Calculated properties

[r²SCAN] PaB₁₂ (space group Fm-3m): volume per atom = 8.1 Å³/atom
[r²SCAN+rVV10] Zr₂PTe₂ (space group P-3m1): volume per atom = 25.6 Å³/atom